First-principles data

Formula & Symmetry & Case & Method & Remark & Result \\
\hline
willemite-II Si3N4 & I-43d & neutral Si-on-N antisite, 28-atom cell & PBEsol & - & total spin magnetic moment of the cell 1 μB; largest single-site spin moment (m_max) 0.226 μB \\
SnSi₂CGe₂ & P3m1, no. 156 & Bi on the Ge site (Bi(Ge)) (3-fold site), at a (0001) biaxial strain of -2% (ordered structure's axes), site fraction 1/8 & r²SCAN & doubtful & total spin magnetic moment of the cell 0.333 μB; largest single-site spin moment (m_max) 0.010 μB \\
GaAlS3 & P-1 & neutral Ga vacancy, 30-atom cell & PBEsol & - & total spin magnetic moment of the cell 0.990 μB; largest single-site spin moment (m_max) 0.250 μB \\
β-InSe & P6₃/mmc, no. 194 & neutral In monovacancy (V(In)), 32-atom supercell & PBE & doubtful: the moment doesn't fit the electron count, so bands are partly filled on this k-mesh & total spin magnetic moment of the cell 0.555 μB; largest single-site spin moment (m_max) 0.029 μB \\
CdSnF₆ & R3̄, no. 148 & neutral Cd-on-Sn antisite defect (Cd(Sn)), biaxially strained by +1.2% in the (0001) plane, cell of 32 atoms & PBE & doubtful & total spin magnetic moment of the cell 1.999 μB \\
γ-Y₂Si₂O₇ & P2₁/c, no. 14 & Zr on the Y site (Zr(Y)), 25% Zr doping & PBE & - & total spin magnetic moment of the cell 1 μB; largest single-site spin moment (m_max) 0.381 μB \\
K₂TaSbO₆ & P4/mmm, no. 123 & N on the O site (N(O)) (next to 1 Sb and 1 Ta), 16.7% N doping & PBEsol & - & total spin magnetic moment of the cell 1 μB; largest single-site spin moment (m_max) 0.249 μB \\
Mg₄HfN₄ & P4̄3m, no. 215 & C on the N site (C(N)), sublattice concentration 1/16 & PBEsol & - & total spin magnetic moment of the cell 0.998 μB; largest single-site spin moment (m_max) 0.296 μB \\
In₃GaSe₂S₂ & P3m1, no. 156 & Ge on the In site (Ge(In)) (next to 1 Ga and 3 S), 16.7% Ge doping & LDA & doubtful & total spin magnetic moment of the cell 0.268 μB; largest single-site spin moment (m_max) 0.067 μB \\
Li₇VAs₄ & C2/c, no. 15 & Te on the As site (Te(As)) (site 2 of 2), sublattice concentration 1/8 & MS2 & - & total spin magnetic moment of the cell 1 μB; largest single-site spin moment (m_max) 1.138 μB \\
spinel ZnGa₂O₄ & - & neutral Ga-on-Zn antisite defect (Ga(Zn)), 28-atom supercell & WC & doubtful & total spin magnetic moment of the cell 0.146 μB; largest single-site spin moment (m_max) 0.032 μB \\
calcite LuBO3 & R-3c & Si substituting for B, 1 in 6 & PBE+D3(BJ) & - & total spin magnetic moment of the cell 1 μB; largest single-site spin moment (m_max) 0.677 μB \\
cotunnite-type CaH₂ & - & Sc on the Ca site (Sc(Ca)), sublattice concentration 1/8 & r²SCAN & doubtful: the moment doesn't fit the electron count, so bands are partly filled on this k-mesh & total spin magnetic moment of the cell 0.719 μB; largest single-site spin moment (m_max) 0.232 μB \\
MoWSe₄ & P6̄m2, no. 187 & Bi on the Se site (Bi(Se)) (next to 3 Mo), sublattice concentration 1/16 & HSE06 & doubtful & total spin magnetic moment of the cell 0.000 μB; largest single-site spin moment (m_max) 0.000 μB \\
ScInN₂ & P3m1, no. 156 & O on the N site (O(N)) (site 4 of 6), sublattice concentration 1/18 & PBEsol & doubtful & total spin magnetic moment of the cell 0.500 μB; largest single-site spin moment (m_max) 0.037 μB \\
Al2NP & Cm & Ge substituting for P, under -2.25% of biaxial strain in the (10-10) plane (on the ordered crystal's own axes), 1 in 8 & PBE & doubtful & total spin magnetic moment of the cell 0.480 μB; largest single-site spin moment (m_max) 0.060 μB \\
InSb-I & - & neutral Sb-on-In antisite defect (Sb(In)), 32-atom supercell & PBE & doubtful: the moment doesn't fit the electron count, so bands are partly filled on this k-mesh & total spin magnetic moment of the cell 0.749 μB; largest single-site spin moment (m_max) 0.057 μB \\
WMoS₂Te₂ & P3m1, no. 156 & As on the S site (As(S)) (next to 3 W), 25% As doping & PBE & doubtful & total spin magnetic moment of the cell 0.438 μB; largest single-site spin moment (m_max) 0.231 μB \\
MgCd₂Zn₃O₆ & P3m1, no. 156 & Ag on the Zn site (Ag(Zn)) (site 2 of 3), sublattice concentration 1/9 & LDA & doubtful: the moment doesn't fit the electron count, so bands are partly filled on this k-mesh & total spin magnetic moment of the cell 0.745 μB; largest single-site spin moment (m_max) 0.203 μB \\
Hf₃ZrO₈ & Amm2, no. 38 & Nb on the Hf site (Nb(Hf)) (site 2 of 2), sublattice concentration 1/6 & PBEsol & - & total spin magnetic moment of the cell 0.999 μB \\
ZnIn2Se4 & I-4 & Sn substituting for In (site 2 of 2), under -1% of biaxial strain in the (001) plane, 1 in 10 & PBEsol & doubtful & total spin magnetic moment of the cell 0.250 μB; largest single-site spin moment (m_max) 0.035 μB \\
elpasolite Cs2NaLaCl6 & Fm-3m & Sr substituting for Na, 1 in 4 & PBEsol+D3(BJ) & doubtful: the moment doesn't fit the electron count, so bands are partly filled on this k-mesh & total spin magnetic moment of the cell 0.562 μB; largest single-site spin moment (m_max) 0.091 μB \\
InGa₃TeSe₃ & P3m1, no. 156 & Bi on the Te site (Bi(Te)), sublattice concentration 1/4 & r2SCAN+D3(BJ)-ATM & doubtful: the moment doesn't fit the electron count, so bands are partly filled on this k-mesh & total spin magnetic moment of the cell 0.726 μB; largest single-site spin moment (m_max) 0.192 μB \\
GeSiS₂Se₂ & P1, no. 1 & Br on the Se site (Br(Se)), sublattice concentration 1/12 & PBE & - & total spin magnetic moment of the cell 1 μB; largest single-site spin moment (m_max) 0.148 μB \\